first transition state in the aqueous oxidation of the Si-Si bond of Si(OH)3-SiH3 (a cluster model of silicon) by H2O2, 6 further explicit waters, etchant at 1 mol/L, multistep oxidation; at this point: Si-O forms and H transfer by ωB97M-V/SMD//B3LYP-D4 -> Wiberg bond index of the Si–Si bond to the leaving group 0.86, IAO partial charge of the central Si 1.51 e, net atomic charge of the leaving Si from IAO population analysis 0.28 e, Wiberg bond order of the Si–O bond being formed 0.33
Rh in Fm-3m, unsupported (100) film with a thickness of 1.71 nm, made, 9-layer slab by DFT-r2SCAN -> geometry-optimised interlayer separation (layers 1 and 2 from the top) 1.820 Å, geometry-optimised interlayer separation (layers 2 and 3 from the top) 1.908 Å, geometry-optimised interlayer separation (layers 3 and 4 from the top) 1.916 Å
elementary step acac* → CH3C(O)CHC(CH2)O* + H* on CoSi(100) terminated by both Co and Si, acac: acetylacetonate by optB88-vdW//rev-vdW-DF2 (remark: the same calculation in rev-vdW-DF2 missed its lab check) -> activation barrier relative to the adsorbed reactant 0.71 eV
gaseous GaMe2F, name: fluorodimethylgallium by binary-encounter-Bethe (BEB) theory on Hartree-Fock orbitals with an ωB97M-V threshold (remark: not checked against measurements) -> 100 eV total electron ionisation (EI) cross-section 9.24 Å², 200 eV total electron ionisation (EI) cross-section 7.80 Å², 500 eV total electron ionisation (EI) cross-section 4.91 Å², 1000 eV total electron ionisation (EI) cross-section 3.10 Å²
SiO2 (amorphous, 4.1 surface OH per nm²), C atom (in C12H33HfN4; bonded to 3 H and C; C-C 1.53 Å; one of 3 alike) of reacted Hf(NEtMe)4 (turned into C12H33HfN4 (with H from the slab, on O)), θ = 0.69 nm⁻² by PBEsol ΔSCF on r2SCAN+rVV10 geometries (remark: not checked against measurements; one small patch, and a learned potential made the glass; the surface is metastable, as it has a lower form; other products may be lower) -> C 1s binding energy shift relative to C bonded to 3 H and one C in gas-phase Hf(NEtMe)4 -0.59 eV
a-HfO2 with an OH site density of 6.7 sites/nm², (cyclopentadienyl)tris(dimethylamido)hafnium adsorbed on a full inhibitor layer of trichloro(propyl)silane (bound by Si(nPr)Cl3 + H* → SiC3H7Cl2* + HCl; 2.5 per nm²), 1.19 nm² periodic slab, gas held at 10 Pa by transition-state theory on ωB97M-V//r2SCAN+rVV10 (remark: not checked against measurements; one patch of a glass that a learned potential made; with estimated vibrations) -> log10(θ) at adsorption-desorption equilibrium for the intact molecule, 250 °C, reactions ignored -7.1
gaseous Ir(cod), name: (1,5-cyclooctadiene)iridium by ωB97X-D3(BJ) -> distance from the Ir centre to the nearest ligand C atom 2.078 Å, center-to-ligand d_max(Ir–C) 2.086 Å
gaseous Ni(OAc), name: (acetato)nickel by PBE0-D3(BJ)//ωB97X-D3(BJ) (remark: not checked against measurements) -> vertical ionization potential 8.00 eV, adiabatic ionization potential 7.82 eV
In-site-doped InAs (F-43m) with 5.6×10²⁰ Ge atoms per cm³ (3.12% of that sublattice), ordered doping with neutral centers, lattice parameters constrained to undoped r2SCAN+rVV10 values, excluding spin-orbit coupling by DFT-r2SCAN (remark: not checked against measurements) -> Fermi energy referenced to the CBM (RBA, dopant-free host, same electron density) 1.313 eV, density of states at the Fermi energy for a rigid-band model of the pristine host with equal electron density 3.1e+21 per eV per cm³
reaction Mo(N(CH3)2)3N* → Mo(N(CH3)2)3* + N* on Mo/N-terminated β-Mo2N(001) by rev-vdW-DF2 (remark: this method puts whole depositions too far uphill) -> ΔE_rxn (species adsorbed separately) -0.07 eV
gas-phase silylation Ni(CH2CHCH2)Cp + SiH2Cl2 → Ni(SiHCl2)Cp + CH3CHCH2 by r2SCAN-D4//ωB97X-D3(BJ) (remark: not checked against measurements; a ground state's spin is unsure) -> ΔrH(298 K) 52.7 kJ/mol
dimerized Si(100) (2×1) carrying 3.4 F atoms/nm² on former H sites of an adlayer of one H per dimer atom, recoil ejection of F from the surface, primary knock-on atom F in the topmost position, 1 F–Si bond to the slab, directed along the normal toward vacuum, 1.18 nm² cell, 0 K by r2SCAN molecular dynamics (remark: this method missed its lab check on differences between elements' cohesive energies; from the kinematics of one elastic head-on hit from behind, so not a sputtering threshold) -> E_min for He ions to deliver the threshold recoil 11.7 eV, E_min for Ne ions to deliver the threshold recoil 6.71 eV, E_min for Ar ions to deliver the threshold recoil 7.68 eV, E_min for Kr ions to deliver the threshold recoil 11.1 eV, E_min for Xe ions to deliver the threshold recoil 15.2 eV, electron energy at which the maximum energy transfer T_max equals the threshold recoil energy 55.1 keV
reaction C2H2* → 2 CH* on Si-terminated tetragonal MoSi2(112) precovered with 7.3 Si per nm², periodic surface cell of 1.24 square nanometres by rev-vdW-DF2 (remark: this method missed its lab check on clean surfaces' barriers; the surface itself rearranges; the layer rearranges into a lower form than its reference; the barrier may be too high, as the path starts above the reactants' lowest state; counts from the reactant's rearranged layer; the top may be too high, as its layer is in a higher form than the reactant's; the search may have missed a lower arrangement of the layer) -> activation barrier relative to the adsorbed reactant 1.91 eV
one Sn atom filling a monovacancy 2.1 Å beneath the Mo(110) surface by BEEF-vdW on rescaled rev-vdW-DF2 geometries (remark: the same calculation in rev-vdW-DF2 missed its lab check on pure metals) -> substitution energy referenced to solid α-Sn and solid Mo 0.92 eV, ΔE_seg (this site minus the equivalent site at 4.4 Å depth) 0.24 eV
(CH3)3CNH2 on the Si-terminated (110) surface of Mo5Si3 by RPBE//rev-vdW-DF2 (remark: the same calculation in rev-vdW-DF2 missed its lab check) -> binding energy to the surface (negative if bound) -0.05 eV, reaction energy to form it from the gases CH4, NH3 and H2 3.27 eV
Al8Mo3 in C2/m, random vacancies on the Al sublattice, Al-site fraction 8%, overall site fraction 6.1/100 by DFT-PBEsol -> typical nearest-neighbour Mo–Mo separation 3.14 Å, typical dNN(Mo→Al) 2.56 Å, typical nearest-neighbour Al–Al separation 2.64 Å
a-InZnO (In:Zn = 1:1), O atom (bonded to 2 In and 2 Zn; 3.74 Å from the defect) at interstitial H (charge -1; as a hydroxyl; nearest metals In at 2.6 Å, In at 2.7 Å, In at 2.7 Å, Zn at 2.9 Å and Zn at 3.1 Å) by DFT-r2SCAN (remark: such values missed their lab check; a learned potential made the glass; metals trap two of the electrons, and in HSE06 such forms are almost never as stable as charge +1; includes a lasting rearrangement of the glass) -> ¹⁷O quadrupolar coupling constant C_Q 2.14 MHz, asymmetry ηQ of the quadrupole coupling tensor 0.39
C in Fd-3m, Ni in an interstitial position, charge-neutral by DFT-HSE06 (remark: from a small supercell, whose images affect the defect strongly; rough, as an atom is too loosely held to be harmonic) -> Ni self-force constant along the softest principal axis 5.6 eV/Å², Ni self-force constant in the principal direction of intermediate stiffness 56.5 eV/Å², on-site force constant of Ni along the stiffest direction 56.5 eV/Å²
gas-phase dissociative electron attachment e⁻ + CoCp(N2) → CoCp⁻ + N2 by B2GP-PLYP-D3(BJ)//ωB97X-D3(BJ) (remark: not checked against measurements; a structure keeps a stray imaginary mode) -> thermodynamic threshold (T = 0 K) 0.42 eV
Ge–Ge oxidation in GeF3–GeH3 (Ge cluster model) by CH3CO3H(aq), with 3 extra water molecules treated explicitly, 1 mol L⁻¹ etchant, oxidation via a multistep mechanism by r2SCAN-D4/SMD//B3LYP-D4 (remark: this method missed its lab check; no saddle was found, so a constrained structure stands in for it) -> free energy of the Ge–O bond-forming transition state TS3 relative to the isolated reactants at 25 °C 23.7 kJ/mol
gas-phase reaction Nb((CH3)3CN)(N(CH3)2)3 → NbH((CH3)3CN)(N(CH3)2)2 + CH3NCH2 by CCSD(T)//PBE0-D3(BJ) (remark: the same calculation in ωB97M-V missed its lab check on main-group barriers; the saddle lies below the separated products) -> enthalpy of activation at 298 K for a single step 168.7 kJ/mol
hydroxylated ZrO2(-111) in the monoclinic phase, with 4.5 bridging OH/nm², HfCl4 adsorbed on a full inhibitor layer of acetylacetone (enol) (bound by Hacac + OH* → C5H7O2* + H2O; 3.0 per nm²), less one molecule per cell,, 1.33 nm² periodic slab model by transition-state theory on r2SCAN+rVV10 (remark: not checked against measurements; the reference layer relaxed to a lower form; with estimated vibrations) -> Arrhenius activation energy Ea,des for desorption of the intact molecule, T = 250 °C 1.93 eV, log10(ν_des / s⁻¹) for desorption of the intact molecule at 250 °C 17.3, log10 of the rate constant for non-dissociative desorption in s⁻¹ at 150 °C -5.7, log10 of the rate constant for non-dissociative desorption in s⁻¹ at 250 °C -1.3, log10 of the rate constant for non-dissociative desorption in s⁻¹ at 350 °C 1.7
gaseous GeH2(CF3), name: dihydrido(trifluoromethyl)germanium by ωB97M-V//ωB97X-D3(BJ) -> Ge 4p character of the excess-electron orbital in the relaxed anion 64 %, Ge 4s character of the excess-electron orbital in the relaxed anion 20 %, H 1s character of the excess-electron orbital in the relaxed anion 9 %, r.m.s. radius of the attached electron's orbital in the geometry-optimised anion 1.8 Å
a-Si3N4 with 4.3 NH2/nm² and 4.3 NH/nm², reaction N-H* + SiHCl3 → N-SiCl3* + H2, 1.16 nm² periodic slab model by ωB97M-V//r2SCAN+rVV10 (remark: r2SCAN+rVV10 missed its lab check on barriers; its edge-sharing tetrahedra may be unusually reactive; one patch of a glass that a learned potential made; other bonds change too; the slab has a lower form) -> ETS − E(separated reactants) 0.14 eV